Calculated properties

formula & functional & result \\
\hline
Cmm2 V2MoO8(010) on I4/mmm KrF2(101) & r²SCAN+rVV10 & work of separation 0.60 J/m²; shortest distance across 1.79 Å; interface dipole -0.94 eV \\
P63/mmc AuSn(10-11) on P4/nmm LaOBr(001) & r²SCAN+rVV10 & shortest distance across 3.06 Å; interface dipole 0.27 eV \\